crystal	system	functional	remark	lowest-formation-energy charge state with the Fermi level at the valence band edge of amorphous In<sub>2</sub>O<sub>3</sub> [e]	stable charge state at the CBM of amorphous In<sub>2</sub>O<sub>3</sub> [e]
O vacancy with 2 added F atoms near the amorphous HfO<sub>2</sub>/amorphous In<sub>2</sub>O<sub>3</sub> interface	z = 6.5 Å into amorphous In<sub>2</sub>O<sub>3</sub>, with z = 0 at interface 1	HSE	one site in one model; shallow levels aren't counted	1	0.00